r²SCAN predicts that the (10-11) Ca2P surface in #166 (10.6 Å thick) (remark: doubtful: it includes the strain energy of another functional's geometry) has a surface energy per unit area of 0.6 J/m². MACE-MPA-0 (machine-learned potential) gives the (0 1 0) Nb2O5 surface in #59 (19.5 Å thick) a surface energy per unit area of 0.7 J/m². PBEsol predicts that the (1 0 0) Mg5ZnO6 surface in #12 (6.3 Å thick) has a surface energy per unit area of 1.0 J/m². RPBE gives the (110) surface of ZnO in F-43m (9.8 Å film) (remark: doubtful: it includes the strain energy of another functional's geometry) a surface energy per unit area of 0.7 J/m². LDA predicts that the (1 1 0) rock-salt TiC surface (9.2 Å thick) (remark: doubtful: it includes the strain energy of another functional's geometry) has a surface energy per unit area of 4.1 J/m². In the lab, TiC (Fm-3m) shows a mean surface energy of 1.19 J/m² (face). PBE predicts that the (0 1 0) ordered Ga0.5Al0.5Sb surface in #8 (8.4 Å thick) has a surface energy per unit area of 0.4 J/m². PBE predicts that the (1 0 0) PdPtSn8 surface in #21 (6.4 Å thick) (remark: doubtful: it includes the strain energy of another functional's geometry) has a surface energy per unit area of 0.5 J/m². r²SCAN predicts that the (1 0 0) tetragonal ZrAl3 surface (10.0 Å thick) (remark: doubtful: it includes the strain energy of another functional's geometry) has a surface energy per unit area of 1.8 J/m². PET-OMat-S (machine-learned potential) gives the (001) surface of HfNb2CN2 in Immm (14.1 Å film) a surface energy per unit area of 1.8 J/m². RPBE predicts that the (100) surface of Pt2GeSi in Pmn21 (9.1 Å film) (remark: doubtful: it includes the strain energy of another functional's geometry) has a surface energy per unit area of 1.1 J/m². LDA predicts that the (0 0 1) rutile SnO2 surface in #136 (8.1 Å thick) (remark: doubtful: it includes the strain energy of another functional's geometry) has a surface energy per unit area of 2.4 J/m². PBE predicts that the (0 0 1) Pd3B surface in #62 (4.8 Å thick) (remark: doubtful: it includes the strain energy of another functional's geometry) has a surface energy per unit area of 1.4 J/m².